Computed values

r2SCAN+rVV10 run on Hf4AsTe5 (C2/m) finished: interband ε2 (3 eV) = 7.1, interband ε2 (5 eV) = 10
r2SCAN run on tetragonal NdMgSi2 (I41/amd) finished: interband ε2 (0.5 eV) = 57, interband ε2 (0.75 eV) = 33, interband ε2 (1 eV) = 28, interband ε2 (1.25 eV) = 27, interband ε2 (1.5 eV) = 23, interband ε2 (2 eV) = 21
r2SCAN run on tetragonal Ca2Rh5GeSi2 (P4/mbm) finished: interband ε2 (3 eV) = 11, interband ε2 (5 eV) = 8.8
r2SCAN+rVV10 run on LaTeS (P4/nmm) finished: interband ε2 (3 eV) = 3.4, interband ε2 (5 eV) = 10
r2SCAN run on Ir3Ge7-type trimolybdenum heptaantimonide finished: interband ε2 (3 eV) = 27, interband ε2 (5 eV) = 15
r2SCAN run on Y4PS2 (C2/m) finished: interband ε2 (0.5 eV) = 37, interband ε2 (0.75 eV) = 27, interband ε2 (1 eV) = 22, interband ε2 (1.25 eV) = 16, interband ε2 (1.5 eV) = 12, interband ε2 (2 eV) = 8.5
r2SCAN run on ThCo2Si2 (I4/mmm) finished: interband ε2 (3 eV) = 11, interband ε2 (5 eV) = 10
r2SCAN run on tetragonal PtCu15Zn4 (P4/mmm) finished: interband ε2 (0.5 eV) = 108, interband ε2 (0.75 eV) = 36, interband ε2 (1 eV) = 16, interband ε2 (1.25 eV) = 10, interband ε2 (1.5 eV) = 7.9, interband ε2 (2 eV) = 7.2
r2SCAN run on monoclinic MgCu2Au2 (C2/m) finished: interband ε2 (0.5 eV) = 44, interband ε2 (0.75 eV) = 30, interband ε2 (1 eV) = 28, interband ε2 (1.25 eV) = 17, interband ε2 (1.5 eV) = 10, interband ε2 (2 eV) = 4.7
r2SCAN run on Zr5Si2Te2 (Cmce) finished: interband ε2 (3 eV) = 12, interband ε2 (5 eV) = 9.9
r2SCAN run on tetragonal Ag6SiO4(SeO4) (I41/amd) finished: interband ε2 (0.5 eV) = 0.01, interband ε2 (0.75 eV) = 0.09, interband ε2 (1 eV) = 0.16, interband ε2 (1.25 eV) = 0.64, interband ε2 (1.5 eV) = 1.4, interband ε2 (2 eV) = 0.79
r2SCAN run on tetragonal Ba2PdAl4Si3 (P-4m2) finished: interband ε2 (0.5 eV) = 74, interband ε2 (0.75 eV) = 35, interband ε2 (1 eV) = 32, interband ε2 (1.25 eV) = 32, interband ε2 (1.5 eV) = 22, interband ε2 (2 eV) = 16